DFT results

## O_i near the a-HfO$_2$/a-InGaZn$_4$O$_7$ interface, 4.3 Å from interface 1 in a-HfO$_2$, coordinated by 2 Hf and 1 O in the +2 charge state and by 3 Hf in the -2 charge state
TASK results
remark: one site in one model; not converged with the cell's size; the same calculation in HSE06 missed its lab check
transition level above valence band of amorphous InGaZn4O7 (0/-2): 1.09 eV

## oxygen vacancy (V_O) close to the interface between amorphous Al$_2$O$_3$ and amorphous InGaZn$_4$O$_7$, layer: amorphous Al$_2$O$_3$, distance from interface 1: 0.2 Å, bonded atoms: 1 Al + 1 Ga + 2 Zn
HISS results
remark: one site in one model; a nearby site is lower; a lower state of another sort isn't counted; not converged with the cell's size; a lower structure may be missing; the same calculation in HSE06 missed its lab check
transition level above valence band of amorphous InGaZn4O7 (+2/0): 3.15 eV